First-principles data

Compound & Space group & System & Theory & Remark & Result \\
\hline
the (31-42) twin boundary in hcp Re & - & - & RPBE & the same calculation in r2SCAN missed its lab check; may depend on the cell's size & grain boundary energy 1.690 J/m² \\
NH on Mo(321) & - & slab cell with a surface area of 1.11 nm² & optB88-vdW//rev-vdW-DF2 & - & mean formation energy per adsorbate (0.9 per nm², against NH3(g) and H2(g)) -1.37 eV; mean formation energy per adsorbate (3.6 per nm², against NH3(g) and H2(g)) -1.37 eV; mean formation energy per adsorbate (5.4 per nm², against NH3(g) and H2(g)) -1.32 eV; mean formation energy per adsorbate (7.2 per nm², against NH3(g) and H2(g)) -1.26 eV; mean formation energy per adsorbate (9.0 per nm², against NH3(g) and H2(g)) -1.24 eV; mean formation energy per adsorbate (10.8 per nm², against NH3(g) and H2(g)) -1.15 eV \\
CH₃C(O)₂CHC(CH)O* → CH₃C(O)₂CHC(C)O* + H* on Ru(101̄1) & - & - & rev-vdW-DF2 & - & C-H distance in the transition state (breaking bond) 1.51 Å; magnitude of the transition state's imaginary frequency (rigid slab) 824 cm-1; net Bader charge on the adsorbate in the transition state -1.94 e; zero-point correction to the forward barrier -0.14 eV \\
amorphous In-Ga-Zn oxide (In:Ga:Zn = 1:3:2) & - & O vacancy (charge +1; the missing O was bonded to 2 Ga and 1 Zn; nearest metals Ga at 1.6 Å, Zn at 1.9 Å, Ga at 2.5 Å, Ga at 3.0 Å and In at 3.5 Å) & LAK on r2SCAN geometries & not checked against measurements; a learned potential made the glass; it may ionize in a larger cell; this form is never the stable one in HSE06 & standard deviation of the whole ESR pattern from In, Ga and H hyperfine splittings 115.8 mT; standard deviation of the whole ESR pattern from In, Ga and H hyperfine splittings (without the nucleus that adds most) 33.9 mT; participation ratio of the spin (as a share of a cell of about 170 atoms) 0.034 \\
W segregated at the Σ5 (310)[001] symmetric tilt grain boundary in fcc Rh & - & one Rh atom replaced by solute per 0.91 nm² of GB, 2.3 Å from the boundary plane & r²SCAN & this method missed its lab check & segregation energy from a substitutional site in bulk Rh (negative if bound) -0.01 eV \\
SiO₂ & - & knocked-on oxygen atom, α-quartz type, PKA coordinated by 2 Si, 180-atom supercell, 0 K, recoil direction [-0.37 -0.63 1 -0.83], 23° from the direction to a bonded neighbor, impact parameter 0.6 Å with the Si atom 1.5 Å ahead, PKA energy 35.7 eV, single trajectory & r2SCAN molecular dynamics & - & kinetic energy of the struck atom (at 313.09 fs) 0.14 eV \\
Mo₃Si & #223 & Cl interstitial & RPBE + defect scattering theory & not checked against measurements; a host atom left its site as it relaxed & residual resistivity in the dilute limit 25.4 μΩ cm per at.% \\
a Si dangling bond (backed by three Si) near the interface of HfSiO4 on Si(001) & - & 0.5 Å into the Si from interface 2, the lower (001) face of Si against HfSiO4, total charge 0, reaction: Si-H → bare Si + H in a nearby bond & r²SCAN & one path at one site in one model; the same calculation in HSE06 missed its lab check & forward barrier 2.41 eV; reverse barrier 0.58 eV; reaction energy (final less initial state) 1.83 eV \\
polar Pca2₁ Hf₀.₅Zr₀.₅O₂ containing Y on 6.25% of cation sites together with compensating O-site vacancies on 1.56% of O sites & - & single-domain (111) epitaxial film at 0% in-plane biaxial strain, single Hf₁₅Zr₁₅Y₂O₆₃ SQS, 1 ∥ long axis, 3 ∥ polarization defined relative to the fluorite phase & r2SCAN+rVV10 & not checked against measurements & elastic constant C44 87 GPa; elastic constant C55 82 GPa; elastic constant C66 118 GPa \\
aqueous [Ta(C2H6O7P2)(OH)3(H2O)] & - & octahedral, singlet, ligand bound by 2 phosphoryl O, protonated at alcohol O and phosphoryl O ×2; ligand, in any protonation state: 1-hydroxyethane-1,1-diphosphonate & B3LYP-D4/C-PCM with no outer waters & - & shortest bond length from Ta to the ligand's phosphoryl O 2.051 Å; longest bond length from Ta to the ligand's phosphoryl O 2.056 Å; shortest bond length from Ta to hydroxide 1.886 Å; longest bond length from Ta to hydroxide 1.916 Å; bond length from Ta to water 2.242 Å \\
bare (001) face of TiSi₂ in the C54 structure (Strukturbericht notation) & - & tricarbonyl(trimethylenemethane)ruthenium adsorbed, in-plane cell area 1.57 nm² & transition-state theory on rev-vdW-DF2//r2SCAN+rVV10 & not checked against measurements; the slab has a lower form & Arrhenius activation energy of molecular desorption (250 °C) 2.73 eV; log10 of the rate constant of molecular desorption in s⁻¹ (150 °C) -11.7; log10 of the rate constant of molecular desorption in s⁻¹ (250 °C) -5.5; log10 of the rate constant of molecular desorption in s⁻¹ (350 °C) -1.3; log10 of the rate constant of molecular desorption in s⁻¹ (450 °C) 1.7 \\
gas-phase dissociative ionization e⁻ + SnF4(py) → SnF3(py)⁺ + F + 2 e⁻ & - & py: pyridine & PBE0-D3(BJ)//ωB97X-D3(BJ) & not checked against measurements & thermochemical threshold energy at 0 K 11.65 eV \\
Ge_Se in free-standing monolayer 2H-MoSe₂ & - & - & HSE06 & - & highest stable charge 0.00 e; lowest stable charge -1 e \\
the reaction CH3NCH2* → CH2NCH2* + H* on Si-terminated tetragonal WSi2(112) & - & - & optB88-vdW//rev-vdW-DF2 & the same calculation in rev-vdW-DF2 missed its lab check; the surface itself rearranges & activation barrier from the adsorbed reactant 0.76 eV \\
InGaZnO₄ & #10 & Al dopant on a Zn site adjacent to a Zn monovacancy, Ga and Zn ordered in rows, charge 0, spin 1/2, about C1 symmetry, nucleus: Ga with 5 O at 1.87 to 2.17 Å, 1.9 Å from the atom with the most spin & HSE06 & this charge is never the stable one; the isotropic part lacks core polarization & principal ⁶⁹Ga hyperfine value (smallest in size) -97.0 MHz; principal ⁶⁹Ga hyperfine value (middle in size) -98.7 MHz; principal ⁶⁹Ga hyperfine value (largest in size) -102 MHz \\
CaGaN & #129 & structure optimized with r2SCAN & HSE06 + Boltzmann transport with a constant mean free path & not checked against measurements & transverse orbital magnetoresistance Δρ/ρ (averaged over three axes, with field times mean free path at 100 T nm) 0.45 %; transverse orbital magnetoresistance Δρ/ρ (averaged over three axes, with field times mean free path at 1000 T nm) 24 %; longitudinal orbital magnetoresistance Δρ/ρ (averaged over three axes, with field times mean free path at 100 T nm) 0.12 %; longitudinal orbital magnetoresistance Δρ/ρ (averaged over three axes, with field times mean free path at 1000 T nm) 3.1 % \\
the gas-phase dissociative ionization e⁻ + GeHMe → GeMe + H⁺ + 2 e⁻ & - & - & ωB97M-V//ωB97X-D3(BJ) & not checked against measurements & thermochemical threshold energy at 0 K 16.34 eV \\
tetragonal (P42/nmc) Hf₀.₅Zr₀.₅O₂ doped with V on 12.5% of the cation sites and charge-compensating vacancies on 3.12% of the cation sites & - & fully relaxed, single Zr₁₄Hf₁₃V₄O₆₄ SQS & r2SCAN+rVV10 & the tetragonal cell is distorted, and is tetragonal only on average & effective coordination number of O 2.8; mean bond length of O 2.040 Å \\
MoCp2 adsorbed on Mo/N-terminated β-Mo2N(001) & - & - & optB88-vdW//rev-vdW-DF2 & the same calculation in rev-vdW-DF2 missed its lab check & formation energy (against Mo(s), CH4(g) and H2(g)) 8.92 eV \\
gaseous MoO(NMe2)2 & - & name: bis(dimethylamido)oxomolybdenum & binary-encounter-Bethe (BEB) theory on Hartree-Fock orbitals with an ωB97M-V threshold & not checked against measurements; Hartree-Fock's electronic state may differ from DFT's & total electron-impact ionization cross section at 50 eV 20.1 Å²; total electron-impact ionization cross section at 70 eV 21.5 Å²; total electron-impact ionization cross section at 100 eV 21.1 Å²; total electron-impact ionization cross section at 200 eV 17.1 Å²; total electron-impact ionization cross section at 500 eV 10.2 Å²; total electron-impact ionization cross section at 1000 eV 6.20 Å² \\
polar orthorhombic (Pca21) ZrO₂ with Ce on 3.12% of the cation sites & - & fully relaxed, single Zr₃₁CeO₆₄ SQS & r²SCAN & - & mean static permittivity (at fixed strain) 26.5; static permittivity along the long axis a (at fixed strain) 22.4; static permittivity along b (at fixed strain) 28.6; static permittivity along the polar axis c (at fixed strain) 28.6 \\
threefold-coordinated Ga atom with one dangling bond and three N neighbours, near the interface between SiO₂ and the polar faces of GaN & - & 0.7 Å into the GaN from interface 1, the Ga face, (0001), of GaN against SiO2, total charge 0, reaction: Ga-H + H2O → Ga-OH + H2 & r²SCAN & one path at one site in one model; an end point may not be fully relaxed; not checked against measurements & energy of the initial state relative to the neutral passivated site alone and H2O in the gas -1.80 eV \\
Ti₅Si₃ & #193 & Mo dopant on a Si site, rich conditions defined by equilibrium with the elemental solids or by vacancy formation energies falling to zero, other intermetallic or compound phases disregarded & RPBE on r2SCAN geometries & not checked against measurements & solution energy (Ti-rich, Mo from bulk Mo) 0.96 eV; solution energy (Si-rich, Mo from bulk Mo) 2.96 eV \\
TS2 of the aqueous Si(OSiH₃)₂(OH)-OSiH₃ + H2O reaction assisted by NH₃ (Si–O cleavage, cluster model of SiO₂) & - & 3 further explicit waters, etchant at 1 mol/L, associative path; at this point: Si-O breaks & B3LYP-D4/C-PCM & - & Si-O distance (bond to the leaving group) 2.363 Å; magnitude of the imaginary frequency 174 cm-1 \\